formula, case, functional, remark, E(OH beside 2 trapped e⁻) − E(hydride) at charge -1 [eV]
interstitial hydrogen in amorphous indium aluminum oxide (In:Al = 2:1), average over sites, HISS, "a learned potential made the glass; not checked against measurements; some of its traps are shallow in r2SCAN, and may ionise in a larger cell", -0.29
H interstitial in amorphous In-Sn-Zn-O (In:Sn:Zn = 3:1:2), average over sites, HISS, "a learned potential made the glass; not checked against measurements; some of its traps are shallow in r2SCAN, and may ionise in a larger cell", -0.52